First-principles data

β-Si<sub>3</sub>N<sub>4</sub>, complex of a silicon-on-nitrogen antisite defect and titanium on the silicon site, charge 0, spin 1/2, on the N site with 3 Si at a mean 1.73 Å, about Cs symmetry, nucleus: Si with 4 N at 1.72 to 1.73 Å, 3.53 Å from the atom with the most spin, mean of 2 alike; PBEsol on HSE06 geometries (remark: the isotropic part lacks core polarization); isotropic ²⁹Si hyperfine coupling a -19.9 MHz; axial ²⁹Si hyperfine coupling b (A∥ = a + 2b) -0.72 MHz